First-principles data

According to DFT-PBE, NdFe2SiC [Cmcm] (no spin) has a shear modulus G of 89 GPa and a Young's modulus (Y) of 225 GPa.
At the DFT-r2SCAN level, Fe3GaGe2 [P6/mmm] shows an E<sub>f</sub> of -0.08 eV/atom.
According to r2SCAN+rVV10, Ni<sub>3</sub>TlGeS<sub>2</sub> [R-3m] (remark: the magnetic order is undecided) has a largest atomic magnetic moment of 0.12 μB, a μ<sub>0M</sub> of 0.05 T, an absolute value of the spin polarization at E<sub>F</sub> of 9 % and a FM stabilisation energy against the most favourable competing order of 0.0 meV per magnetic atom.
In experiments on CaO2H2 (portlandite, P-3m1), the formation enthalpy is -235.8 kcal/mol (298 K). According to DFT-PBE, CaO2H2 [Pnma] has an E<sub>f</sub> of -1.87 eV/atom.
At the r2SCAN+U level, Fe<sub>2</sub>(OH)F<sub>5</sub> [C2] shows a maximum altermagnetic splitting ΔE<sub>max</sub> of 0.22 eV, an average altermagnetic (AM) splitting of opposite-spin bands of 0.038 eV and a stabilization energy of the best altermagnetic state over the best non-altermagnetic state of 47.8 meV per magnetic atom.
At the r2SCAN+U level, RbCuCrF<sub>6</sub> [C2] shows a volume of 15.0 A^3/atom.
At the DFT-r2SCAN level, Fe2B2O5 [P-1] shows a compression modulus of 130 GPa.
According to DFT-r2SCAN, Li<sub>2</sub>CoF<sub>5</sub> [C2/c] has a maximum altermagnetic splitting ΔE<sub>max</sub> of 0.09 eV, an average altermagnetic (AM) splitting of opposite-spin bands of 0.022 eV and a stabilization energy of the best altermagnetic state over the best non-altermagnetic state of -0.5 meV per magnetic atom.